Simulation summary

According to r2SCAN, Nb1 Ni1 Pt1 Ta1 (P4mm) has a reflectance at 450 nm of 57 %, a reflectance at 550 nm of 57 %, a reflectance at 633 nm of 56 % and a reflectance at 650 nm of 56 %.